Calculated properties

- Mn3Al2Si3 (P-1): r2SCAN (remark: without LO-TO splitting) highest phonon wavenumber at q = 0 (without LO–TO splitting) 497 cm-1